DFT results

r2SCAN+rVV10 gives the reaction Ge-Ge + H2O → Ge-OH + H-Ge of one molecule with one Ge-Ge bond in vitreous GeSe (at one 2.47 Å bond picked as typical, with the attacked Ge bonded to 2 Se and 2 Ge, and the leaving Ge to 2 Se and 2 Ge at angles of 91°, 102° and 151° to the bond, at the transition state) (remark: a learned potential made the glass) a Bader charge of the attacked Ge of 0.93 e, a Bader charge of the leaving Ge of 0.56 e, a Bader charge of the molecule's O of -1.20 e and a Bader charge of the transferred H of 0.20 e.